According to r²SCAN, GaAs (F-43m) with F on 3.12% of the As sites (6.9×10²⁰ cm⁻³) (periodic array of neutral dopants, at the undoped r2SCAN lattice, second-lowest competing form, site symmetry -43m) (remark: not checked against measurements) has a relative energy with respect to the preferred configuration with site symmetry mm2 of 0.86 eV, an average F nearest-neighbor distance of 2.337 Å and a distance of F from the ideal lattice position of 0.00 Å.
According to r2SCAN+rVV10, 2H-phase WSe₂ (P63/mmc) with 4.17% Mn-for-W substitution (dopant concentration 6.7×10²⁰ cm⁻³) (bulk layered crystal, periodic array of neutral dopants, at the undoped r2SCAN+rVV10 lattice, a competing form, site symmetry -6m2) (remark: not checked against measurements) has a relative energy with respect to the preferred configuration with site symmetry mm2 of 0.07 eV, an average Mn nearest-neighbor distance of 2.457 Å, a distance of Mn from the ideal lattice position of 0.00 Å and a magnetic moment per dopant atom of 1 μ_B.